r2SCAN predicts that a Zn atom (bonded to 4 O; to 5 O without the defect; 2.26 Å from the defect) at an O vacancy with one H 2.1 Å away (charge -1; as H on metal; the missing O was bonded to 2 In and 2 Zn; the metals nearest to the vacant site are Zn at 1.7 Å, In at 2.0 Å, Zn at 2.3 Å, In at 2.6 Å and Zn at 2.6 Å) in In-Zn-O in the amorphous phase (In:Zn at. ratio 1:3) (remark: not checked against measurements; a learned potential made the glass; it may ionize in a larger cell; metals trap two of the electrons, and in HSE06 such forms are almost never as stable as charge +1; without the cell's charged background, about 0.2 eV higher per unit of positive charge; with the core hole its sign may differ) has an initial-state Zn 1s binding-energy shift (relative to its element's mean in the defect-free film) of 0.45 eV and an initial-state Zn 1s binding-energy shift (relative to the same atom without the defect) of 0.25 eV.
r2SCAN gives a Zn atom (bonded to 4 O; 3.89 Å from the defect) at an O vacancy holding one H (charge +1; as H on metal; the missing O was bonded to 1 Ga and 3 Zn; nearest metals Zn at 1.7 Å, Zn at 2.1 Å, Zn at 2.2 Å, Ga at 3.0 Å and Zn at 3.4 Å) in amorphous Ga-Zn oxide (Ga:Zn = 1:5) (remark: not checked against measurements; a learned potential made the glass; without the cell's charged background, about 0.2 eV higher per unit of positive charge; with the core hole its sign may differ) an initial-state Zn 1s binding-energy shift (relative to its element's mean in the defect-free film) of 0.17 eV and an initial-state Zn 1s binding-energy shift (relative to the same atom without the defect) of -0.14 eV.